DFT results

- S4TeZr (space group P2/m): r2SCAN+SOC magnitude of the valence-band spin splitting 0.00 meV, k-linear spin-splitting coefficient of the valence band 0.00 eV Å, spin-splitting energy ΔE (CB) 0.00 meV, spin-splitting coefficient α for conduction electrons 0.00 eV Å
- δ-aluminum oxyhydroxide (space group Pmn2_1): r2SCAN+SOC magnitude of the valence-band spin splitting 6 meV, spin-splitting energy ΔE (CB) 0.00 meV
- Cl2F4PbRb2 (space group I4/mmm): r2SCAN+SOC magnitude of the valence-band spin splitting 0.00 meV, k-linear spin-splitting coefficient of the valence band 0.00 eV Å, spin-splitting energy ΔE (CB) 0.00 meV, spin-splitting coefficient α for conduction electrons 0.00 eV Å
- Cd3Cl8In2 (space group C2/m): r2SCAN+SOC magnitude of the valence-band spin splitting 0.00 meV, k-linear spin-splitting coefficient of the valence band 0.00 eV Å, spin-splitting energy ΔE (CB) 0.00 meV, spin-splitting coefficient α for conduction electrons 0.00 eV Å